First-principles data

BeTe [F-43m], holes by r2SCAN with spin–orbit coupling => Seebeck coefficient S at T = 300 K and doping concentration 1e+18 cm⁻³ 438 μV K⁻¹, Seebeck coefficient S at T = 300 K and doping concentration 1e+19 cm⁻³ 245 μV K⁻¹, Seebeck coefficient S at T = 300 K and doping concentration 1e+20 cm⁻³ 90 μV K⁻¹, Seebeck coefficient S at T = 300 K and doping concentration 1e+21 cm⁻³ 28 μV K⁻¹
trigonal ScInSnF6 [P3m1], conduction-band electrons by r2SCAN with spin–orbit coupling => Seebeck coefficient S at T = 300 K and doping concentration 1e+18 cm⁻³ -502 μV K⁻¹, Seebeck coefficient S at T = 300 K and doping concentration 1e+19 cm⁻³ -308 μV K⁻¹, Seebeck coefficient S at T = 300 K and doping concentration 1e+20 cm⁻³ -148 μV K⁻¹, Seebeck coefficient S at T = 300 K and doping concentration 1e+21 cm⁻³ -86 μV K⁻¹
tetragonal SmSF [P4/nmm], conduction-band electrons by r2SCAN with spin–orbit coupling => Seebeck coefficient S at T = 300 K and doping concentration 1e+18 cm⁻³ -388 μV K⁻¹, Seebeck coefficient S at T = 300 K and doping concentration 1e+19 cm⁻³ -199 μV K⁻¹, Seebeck coefficient S at T = 300 K and doping concentration 1e+20 cm⁻³ -61 μV K⁻¹
orthorhombic SrYAl3O7 [Cmm2], hole transport by r2SCAN with spin–orbit coupling (remark: The holes are so heavy that they may hop rather than move in bands, which the calculation assumes) => Seebeck coefficient S at T = 300 K and doping concentration 1e+18 cm⁻³ 709 μV K⁻¹, Seebeck coefficient S at T = 300 K and doping concentration 1e+19 cm⁻³ 511 μV K⁻¹, Seebeck coefficient S at T = 300 K and doping concentration 1e+20 cm⁻³ 313 μV K⁻¹, Seebeck coefficient S at T = 300 K and doping concentration 1e+21 cm⁻³ 116 μV K⁻¹